Calculated properties

r2SCAN+rVV10 run on K3Ta2S11 (space group C2/c) finished: average Bader charge of K = 0.85 e, average Bader charge of Ta = 2.08 e, average Bader charge of S = -0.61 e
r2SCAN meta-GGA run on Tb₅Au₂Bi (space group I4/mcm) finished: average Bader charge of Tb = 1.30 e, average Bader charge of Au = -2.25 e, average Bader charge of Bi = -1.92 e
r2SCAN+U run on K₂MnPO₃F₄ (space group P2₁/c) finished: average Bader charge of K = 0.91 e, average Bader charge of Mn = 2.01 e, average Bader charge of P = 3.88 e, average Bader charge of O = -1.52 e, average Bader charge of F = -0.79 e
r2SCAN+rVV10 run on C₁₂H₉FN₂O (space group Cc) finished: average Bader charge of C = 0.28 e, average Bader charge of H = 0.14 e, average Bader charge of O = -1.23 e, average Bader charge of N = -1.33 e, average Bader charge of F = -0.70 e
r2SCAN meta-GGA run on CaPdCuGa (space group R3m) finished: average Bader charge of Ca = 1.42 e, average Bader charge of Pd = -1.08 e, average Bader charge of Cu = -0.38 e, average Bader charge of Ga = 0.04 e
r2SCAN meta-GGA run on La₂AgSn₈ (space group P4/mmm) finished: average Bader charge of La = 1.34 e, average Bader charge of Ag = -0.29 e, average Bader charge of Sn = -0.30 e
r2SCAN meta-GGA run on Ba₂ZnMoO₆ (space group Fm-3m) finished: average Bader charge of Ba = 1.61 e, average Bader charge of Zn = 1.39 e, average Bader charge of Mo = 2.82 e, average Bader charge of O = -1.24 e
r2SCAN meta-GGA run on MgAgIn (space group P-62m) finished: average Bader charge of Mg = 1.53 e, average Bader charge of Ag = -1.12 e, average Bader charge of In = -0.41 e
r2SCAN meta-GGA run on Ti₄GeSi (space group P4/mcc) finished: average Bader charge of Ti = 0.82 e, average Bader charge of Ge = -1.56 e, average Bader charge of Si = -1.73 e
r2SCAN meta-GGA run on Sr₂AgAl₄Ge₃ (space group P-4m2) finished: average Bader charge of Sr = 1.37 e, average Bader charge of Ag = -1.49 e, average Bader charge of Al = 1.21 e, average Bader charge of Ge = -2.03 e
r2SCAN meta-GGA run on K₂PtS₂ (space group Immm) finished: average Bader charge of K = 0.80 e, average Bader charge of Pt = 0.06 e, average Bader charge of S = -0.83 e
r2SCAN meta-GGA run on Ti₂VAu (space group Ama2) finished: average Bader charge of Ti = 1.00 e, average Bader charge of V = 0.32 e, average Bader charge of Au = -2.31 e